Calculated properties

| Crystal | Space group | System | Theory | Theoretical band gap [eV] |
|---|---|---|---|---|
| ordered In2.5Ga0.5Te4 | I-4 | - | r2SCAN-L | 0.00 |
| CsIF2 | P6_3/mmc | - | DFT-HSE06 | 3.91 |
| Zr4RhGa | P4/mcc | - | N12 | 0.00 |
| PbCdZn2Se4 | P3m1 | - | DFT-PBEsol | 0.89 |
| C16H4I4N4 | P-1 | - | HSE06+D3 | 2.03 |
| VCrP8 | C2 | - | DFT-r2SCAN | 0.00 |
| C2I4O2Pt2 | C2/c | - | GW (G0W0@r2SCAN) | 3.31 |
| LiAs3O8 | C2/m | +1.5% biaxial strain in the (001) plane | GW (G0W0@HSE06) | 4.37 |